{"compound": "Mg3 O4 Zn1", "space_group": "Pm-3m", "system": "neutral O vacancy (V_O) (next to 6 Mg), supercell of 32 atoms", "method": "DFT-PBEsol", "average nearest-neighbor outward relaxation at the defect site [Å]": 0.018, "largest atomic shift in the host crystal [Å]": 0.018}
{"compound": "Co3 Fe6 Ni2 Pd1", "space_group": "Cmmm", "system": "neutral Ni-on-Fe antisite (Ni_Fe) (next to 4 Co, 4 Fe and 4 Ni), supercell of 24 atoms", "method": "DFT-PBEsol", "average nearest-neighbor outward relaxation at the defect site [Å]": -0.015, "largest atomic shift in the host crystal [Å]": 0.028}
{"compound": "layered Li₂MnO₃", "space_group": "C2/m", "system": "neutral Mn vacancy (V_Mn), supercell of 36 atoms", "method": "DFT-PBEsol", "average nearest-neighbor outward relaxation at the defect site [Å]": 0.175, "largest atomic shift in the host crystal [Å]": 0.193}
{"compound": "Hf1 Mo1 S4", "space_group": "P-6m2", "system": "neutral Mo-on-Hf antisite (Mo_Hf), supercell of 24 atoms", "method": "PBE+D3(BJ)", "average nearest-neighbor outward relaxation at the defect site [Å]": -0.091, "largest atomic shift in the host crystal [Å]": 0.094}
{"compound": "GeSi5N8", "space_group": "Pm", "system": "neutral N vacancy (site 2 of 8), 28-atom cell", "method": "DFT-PBE", "average nearest-neighbor outward relaxation at the defect site [Å]": -0.089, "largest atomic shift in the host crystal [Å]": 0.218}
{"compound": "Hf1 S1 Se1", "space_group": "P3m1", "system": "neutral Se vacancy (V_Se) (site 2 of 3), supercell of 36 atoms", "method": "PBE+D3(BJ)", "average nearest-neighbor outward relaxation at the defect site [Å]": 0.060, "largest atomic shift in the host crystal [Å]": 0.061}
{"compound": "CaPbMo2O8", "space_group": "I-4", "system": "neutral Ca-on-Mo antisite (site 2 of 2), 24-atom cell", "method": "DFT-r2SCAN", "average nearest-neighbor outward relaxation at the defect site [Å]": 0.451, "largest atomic shift in the host crystal [Å]": 0.562}
{"compound": "Be1 Fe1 Ni1 Si1", "space_group": "F-43m", "system": "neutral Fe vacancy (V_Fe), supercell of 32 atoms", "method": "DFT-PBEsol", "average nearest-neighbor outward relaxation at the defect site [Å]": -0.058, "largest atomic shift in the host crystal [Å]": 0.072}
{"compound": "Ge1 Si5", "space_group": "P3m1", "system": "neutral Si vacancy (V_Si) (site 3 of 5), supercell of 24 atoms", "method": "DFT-PBE", "average nearest-neighbor outward relaxation at the defect site [Å]": 0.406, "largest atomic shift in the host crystal [Å]": 0.692}
{"compound": "Si3C2Ge", "space_group": "Pmm2", "system": "neutral Si-on-Ge antisite, 24-atom cell", "method": "DFT-PBE", "average nearest-neighbor outward relaxation at the defect site [Å]": -0.054, "largest atomic shift in the host crystal [Å]": 0.123}
{"compound": "Li1 N1 Sr1", "space_group": "P4₂/mmc", "system": "neutral N vacancy (V_N), supercell of 24 atoms", "method": "DFT-PBE", "average nearest-neighbor outward relaxation at the defect site [Å]": 0.120, "largest atomic shift in the host crystal [Å]": 0.130}
{"compound": "Hg3 Li1", "space_group": "P6₃/mmc", "system": "neutral Hg-on-Li antisite (Hg_Li), supercell of 24 atoms", "method": "DFT-r2SCAN", "average nearest-neighbor outward relaxation at the defect site [Å]": 0.062, "largest atomic shift in the host crystal [Å]": 0.076}